Computed values

| Formula | Symmetry | Case | Theory | Volume per atom [Å^3/atom] |
|---|---|---|---|---|
| tetragonal AgCd$_{5}$ | #140 | - | PET-MAD-S 1.6 (machine-learned potential) | 21.9 |
| orthorhombic PtS$_{2}$SnTe$_{2}$ | #44 | - | PET-OMAD-S (machine-learned potential) | 25.5 |
| GeH3F | P21/c | - | r²SCAN+D3(BJ) | 12.8 |
| trigonal CaO$_{6}$SeZr | #149 | -1.6% biaxial strain in the (11-20) plane | PET-OMAD-S+D3(BJ) (machine-learned potential) | 12.2 |
| InAl2N2Sb | Cm | - | hybrid DFT (HSE06) | 18.2 |
| orthorhombic AgCu$_{2}$GaTe$_{4}$ | #42 | - | DFT-PBEsol | 26.8 |
| rhombohedral CdHg$_{3}$Se$_{7}$Zn$_{3}$ | #160 | - | Stillinger-Weber (force field) | 25.6 |
| Sr2Zn2InGa5 | C2 | - | BLYP | 24.0 |